Compound, Theory, Interfacial work of separation [J/m²], Minimum interfacial distance [Å], Interface dipole potential [eV]
R-3m GeSb2Te4(0001) on R-3m Al4C3(0001), r2SCAN+rVV10, 0.372, 3.14, 0.575